DFT results

We ran r2SCAN meta-GGA on MnFe4Pt3 in Pm, No. 6 (ε_biax = -2% in the (001) plane) and found that its density of states within about 0.4 eV of the Fermi level is 0.664 states/eV per atom, its largest spin moment on one atom is 3.777 μB, its energy relative to the unstrained cell is 11.29 meV/atom and its mean in-plane stress, positive in tension is -6.744 GPa. When V5Ge3 in P6_3/mcm, No. 193 (under biaxial strain of +3% in the (0001) plane, other dimensions fixed) is calculated with r2SCAN meta-GGA (remark: doubtful), the density of states within about 0.4 eV of the Fermi level is 0.712 states/eV per atom, the spin polarisation near the Fermi level is 22.32 %, the largest spin moment on one atom is 1.375 μB, the energy relative to the unstrained cell is 29.07 meV/atom and the mean in-plane stress, positive in tension is 10.47 GPa. We ran DFT (PBEsol) on Ni5Cu7 in P3m1 (+2.4% biaxial strain in the (0001) plane) and found that its density of states within about 0.4 eV of the Fermi level is 0.972 states/eV per atom, its spin polarisation near the Fermi level is -34.76 %, its largest spin moment on one atom is 0.464 μB and its mean in-plane stress, positive in tension is 7.979 GPa. When Pd2PtNi9 in P4/mmm, No. 123 is calculated with DFT (PBEsol), the density of states within about 0.4 eV of the Fermi level is 1.502 states/eV per atom, the spin polarisation near the Fermi level is -58.55 % and the largest spin moment on one atom is 0.711 μB. We ran optB86b-vdW on Au8Mg3 in C2/m, No. 12 and found that its density of states within about 0.4 eV of the Fermi level is 0.269 states/eV per atom. We ran SCAN+rVV10 on Al3B5N5As3 in P3m1, No. 156 and found that its density of states within about 0.4 eV of the Fermi level is 0.277 states/eV per atom. We ran HSE06 hybrid DFT on CrZn3 in I4/mmm, No. 139 (AFM stacking of FM (100) layers) and found that its density of states within about 0.4 eV of the Fermi level is 0.349 states/eV per atom and its largest spin moment on one atom is 3.732 μB. We ran HSE06 hybrid DFT on FeBiO4 in I4_1/a, No. 88 (P = 6 GPa) and found that its density of states within about 0.4 eV of the Fermi level is 0.096 states/eV per atom and its spin polarisation near the Fermi level is -39.30 %. We ran HSE06 hybrid DFT on ordered NbSn1.5Ge0.5 in Fdd2, No. 43 (+2.4% uniaxial strain parallel to [001]) and found that its density of states within about 0.4 eV of the Fermi level is 0.419 states/eV per atom. We ran DFT-LDA on ZrTi6C2N5 in Cm (-3% uniaxial strain along [010]) and found that its density of states within about 0.4 eV of the Fermi level is 0.331 states/eV per atom. We ran r²SCAN+D3(BJ) on HfSnSe2Te2 in Pm, No. 6 (ε_biax = -1% in the (001) plane) and found that its density of states within about 0.4 eV of the Fermi level is 0.250 states/eV per atom, its energy relative to the unstrained cell is 1.864 meV/atom and its mean in-plane stress, positive in tension is -1.085 GPa. When Pb4P5N3 in R3, No. 146 is calculated with r2SCAN meta-GGA, the density of states within about 0.4 eV of the Fermi level is 0.335 states/eV per atom.